{"compound": "bare (010) surface of NiSi (space group Pnma, b < a and b < c)", "system": "N atom (bonded to 3 Si, and to Si of the surface) of intact adsorbed trisilylamine, coverage = 0.89/nm2", "method": "r²SCAN on r²SCAN+rVV10 geometries", "remark": "the thin slab distorts; the surface is metastable, as it has a lower form; partly dissociated, with a bond stretched by over 18%; at best metastable, as a reacted form is lower", "ground-state Bader charge of N [e]": -2.35, "final-state partial charge on N from Bader analysis, including the charge of the core hole [e]": -1.81, "extra electrons in the adsorbate's Bader volumes with the core hole relative to the ground state (overestimate of charge transfer)": 0.68}
{"compound": "baddeleyite (ZrO2)", "system": "substitutional C impurity at the Zr site, at the chemical-potential limit giving the lowest formation energy, Δμ(C) = -1.89 eV, Δμ(Zr) = -9.04 eV (elemental references)", "method": "r²SCAN with HSE06 band edges", "remark": "not checked against measurements", "formation energy E_f of the defect with charge 0 for a Fermi level at the top of the valence band [eV]": 1.94, "formation energy E_f of the defect with charge -1 for a Fermi level at the top of the valence band [eV]": 6.36, "formation energy E_f of the defect with charge -2 for a Fermi level at the top of the valence band [eV]": 10.87, "formation energy with the Fermi level at midgap [eV]": 1.94}
{"compound": "clean Ru(0001) surface", "system": "reaction Hf(MeCp)2Me(OMe) → C14H19HfO* + H* (by C-H scission; Hf(MeCp)2Me(OMe) = methoxo(methyl)bis(methylcyclopentadienyl)hafnium) at a full inhibitor layer of acetylacetone (enol) (bound by Hacac → C5H7O2* + ½ H2; 2.5 per nm²), less one molecule per cell,, at a gas pressure of 10 Pa, in a 1.57 nm² simulation cell", "method": "transition-state theory on optB88-vdW//r²SCAN+rVV10", "remark": "not checked against measurements; with estimated vibrations", "Arrhenius parameter E_a for the rate constant from the adsorbed state at 250 °C [eV]": 1.01, "lg(k/s⁻¹) for the reaction starting from the adsorbed state, 250 °C": 0.7, "log10 of the rate constant of the reverse reaction in s⁻¹ at 250 °C": 7.8, "log10 of the reactive sticking coefficient at 250 °C": -6.9}
{"compound": "BN", "space_group": "F-43m", "system": "substitutional Sn impurity at the B site", "method": "DFT-HSE06", "remark": "a lower state may be missing; a further charge may be stable; this method missed its lab check", "most positive thermodynamically stable charge state [e]": 1, "lowest charge state that is stable [e]": 0.00}
{"compound": "(0001) surface of β-Si3N4 covered by 6.0 NH2 and 6.0 NH per nm²", "system": "reaction N-Hf(NEtMe)3* + N2H4 → N-Hf(NEtMe)2(NHNH2)* + HNEtMe (co-reactant's ligand exchange; following N-H* + Hf(NEtMe)4 → N-Hf(NEtMe)3* + HNEtMe; the grafted Hf is bonded to one NH and one NH2 of the surface), 1.50 nm² surface cell", "method": "r²SCAN+rVV10", "q_Bader of the reacting Hf atom at the TS [e]": 2.49, "q_Bader of the reacting H atom at the TS [e]": 0.47}
{"compound": "low-density non-crystalline InGaZnO4 (mass density 5.24 g/cm³)", "system": "Zn atom (bonded to 4 O at 1.92 to 2.20 Å), pristine, quenched model 8", "method": "HSE06 on r²SCAN geometries", "remark": "such values missed their lab check; a learned potential made the glass", "QCC C_Q for Zn-67 [MHz]": 38.5}
{"compound": "the gas-phase reaction ZrCl2(OiPr)2 → ZrCl(OiPr)2 + Cl", "method": "a collision-limit estimate on r²SCAN-D4//PBE0-D3(BJ)", "remark": "not checked against measurements", "log₁₀ of the upper-bound high-pressure-limit rate coefficient in s⁻¹ at 200 °C": -37.9, "log₁₀ of the upper-bound high-pressure-limit rate coefficient in s⁻¹ at 300 °C": -28.3, "log₁₀ of the upper-bound high-pressure-limit rate coefficient in s⁻¹ at 400 °C": -21.5}
{"compound": "amorphous SiO2 with 4.1 OH per nm²", "system": "trimethylaluminium adsorbed on a full inhibitor layer of (dimethylamino)trimethylsilane (bound by SiMe3(NMe2) + H* → SiC3H9* + C2H7N; 2.8 per nm²), less one molecule per cell,, 1.45 nm² cell, gas at 10 Pa", "method": "transition-state theory on ωB97M-V//r²SCAN+rVV10", "remark": "not checked against measurements; one patch of a glass that a learned potential made; the slab has a lower form; with estimated vibrations", "log10 of the equilibrium fractional coverage by the intact molecule at 250 °C, ignoring reactions": -5.9}